[DFT (r2SCAN)] tetragonal ZrNi9Zn2 (No. 123): imaginary part of the interband dielectric function at 0.5 eV = 73, imaginary part of the interband dielectric function at 0.75 eV = 54, imaginary part of the interband dielectric function at 1 eV = 45, imaginary part of the interband dielectric function at 1.25 eV = 42, imaginary part of the interband dielectric function at 1.5 eV = 52, imaginary part of the interband dielectric function at 2 eV = 24
[DFT (r2SCAN)] monoclinic La4RhPt2 (No. 12): imaginary part of the interband dielectric function at 3 eV = 11, imaginary part of the interband dielectric function at 5 eV = 8.0
[DFT (r2SCAN)] Ta4AlB (P4/mcc): imaginary part of the interband dielectric function at 3 eV = 18, imaginary part of the interband dielectric function at 5 eV = 9.9
[DFT (r2SCAN)] orthorhombic Mg6IrPt5 (No. 65): imaginary part of the interband dielectric function at 0.5 eV = 48, imaginary part of the interband dielectric function at 0.75 eV = 24, imaginary part of the interband dielectric function at 1 eV = 26, imaginary part of the interband dielectric function at 1.25 eV = 28, imaginary part of the interband dielectric function at 1.5 eV = 24, imaginary part of the interband dielectric function at 2 eV = 16